Calculated properties

formula  method  remark  decadic logarithm of k∞ in s⁻¹ at a temperature of 200 °C  decadic logarithm of k∞ in s⁻¹ at a temperature of 300 °C  decadic logarithm of k∞ in s⁻¹ at a temperature of 400 °C
gas-phase reaction Cd(OtBu)2 → Cd(OH)(OtBu) + Me2C=CH2  transition-state theory on r2SCAN-D4//PBE0-D3(BJ)  not checked against measurements  -10.9  -6.5  -3.4
gas-phase reaction Mo(NtBu)2(StBu)2 → Mo(NtBu)2(SH)(StBu) + Me2C=CH2  transition-state theory on ωB97M(2)//ωB97M-V  not checked against measurements  -9.8  -5.6  -2.6
gas-phase reaction VO(OiPr)3 → VO(OH)(OiPr)2 + propene  transition-state theory on CCSD(T)//PBE0-D3(BJ)  not checked against measurements  -12.7  -8.0  -4.6
gas-phase reaction Ga(iBu)3 → GaH(iBu)2 + Me2C=CH2  transition-state theory on CCSD(T)//PBE0-D3(BJ)  not checked against measurements  -1.4  1.2  3.1
gas-phase reaction SiCl3(OtBu) → SiCl3(OH) + Me2C=CH2  transition-state theory on CCSD(T)//PBE0-D3(BJ)  not checked against measurements  -8.6  -4.6  -1.8
gas-phase reaction InCl2(NHEt) → InHCl2 + HN=CHMe  transition-state theory on PBE0-D3(BJ)  not checked against measurements  -3.3  -0.4  1.7
gas-phase reaction GeCl3(NEtMe) → GeCl3(NHMe) + C2H4  transition-state theory on PBE0-D3(BJ)  not checked against measurements  -18.5  -12.9  -9.0
gas-phase reaction SbH2(OMe) → SbH3 + HCHO  transition-state theory on r2SCAN-D4//PBE0-D3(BJ)  not checked against measurements  -12.1  -7.7  -4.5
gas-phase reaction SeH(nPr) → SeH2 + propene  transition-state theory on PBE0-D3(BJ)  not checked against measurements  -14.8  -9.7  -6.2
gas-phase reaction TaEtCl4 → TaHCl4 + C2H4  transition-state theory on PBE0-D3(BJ)  not checked against measurements; the saddle lies below the separated products  0.0  2.3  3.9
the gas-phase reaction ZnMe(NHiPr) → ZnHMe + HN=CMe2  transition-state theory on ωB97M(2)//PBE0-D3(BJ)  not checked against measurements  -5.6  -2.4  -0.1
gas-phase reaction BH2(OH) → BH + H2O  transition-state theory on ωB97M(2)//PBE0-D3(BJ)  not checked against measurements; the saddle lies below the separated products  -39.2  -29.9  -23.3